a-InGaZnO$_{4}$ at a low density of 5.53 g/cm³, In atom (with a share of the trapped electrons; neighbours O at 2.10, 2.20, 2.20 and 2.41 Å; nearest metal Zn at 2.58 Å; 4.55 Å from the defect) at interstitial H (charge -1; as a hydroxyl; nearest metals Zn at 2.4 Å, Zn at 2.5 Å, Zn at 2.7 Å, In at 3.2 Å and Ga at 3.3 Å) by LAK ΔSCF on r²SCAN geometries (remark: not checked against measurements; a learned potential made the glass; it may ionize in a larger cell; metals trap two of the electrons, and in HSE06 such forms are almost never as stable as charge +1; includes a lasting rearrangement of the glass; without the cell's charged background, about 0.2 eV higher per unit of positive charge) → core-electron binding energy shift ΔCEBE of In 3d from the In mean in the defect-free film -0.69 eV